{"compound": "Bi1 Sb1 Te3", "system": "ultrathin sheet", "method": "DFT (PBE)", "VBM depth below vacuum [eV]": 5.23}
{"compound": "ordered Ga2Se1.5Te1.5", "system": "ultrathin sheet, at the lattice parameters of Sb4Se3Te3", "method": "DFT (PBE)", "remark": "doubtful: a control may not isolate what it is meant to, or may not be quite as described", "VBM depth below vacuum [eV]": 5.04}
{"compound": "Se2 V1", "system": "ultrathin sheet, strained +1% along both in-plane axes", "method": "DFT (PBE)", "VBM depth below vacuum [eV]": 5.59}
{"compound": "In1 S1", "system": "ultrathin sheet, strained +1.6% along both in-plane axes", "method": "revTPSS", "VBM depth below vacuum [eV]": 6.40}
{"compound": "Cl1 Sc1 Te1", "system": "ultrathin sheet, at the lattice parameters of GaTeCl", "method": "PW91", "VBM depth below vacuum [eV]": 7.20}
{"compound": "Bi1 Cl3", "system": "ultrathin sheet, at the lattice parameters of YCl3", "method": "HSE06 hybrid DFT", "VBM depth below vacuum [eV]": 8.48}
{"compound": "Ge1 Sb2 Te4", "system": "ultrathin sheet", "method": "r2SCAN+rVV10", "remark": "doubtful", "VBM depth below vacuum [eV]": 5.21}
{"compound": "HfSTe", "system": "sheet, -0.5% biaxial strain in its plane", "method": "r2SCAN meta-GGA", "VBM depth below vacuum [eV]": 4.84}
{"compound": "Mg1 O4 Sn3", "system": "ultrathin sheet, strained +1.5% along both in-plane axes", "method": "HSE06 hybrid DFT", "remark": "doubtful", "VBM depth below vacuum [eV]": 5.26}
{"compound": "Zr2Se3S", "system": "sheet, on the lattice of Pt2Se3S", "method": "DFT (PBEsol)", "VBM depth below vacuum [eV]": 5.51}
{"compound": "Bi2 Te3", "system": "ultrathin sheet", "method": "r2SCAN meta-GGA", "VBM depth below vacuum [eV]": 5.68}
{"compound": "S2 Zr1", "system": "ultrathin sheet", "method": "HSE06@PBE", "VBM depth below vacuum [eV]": 7.47}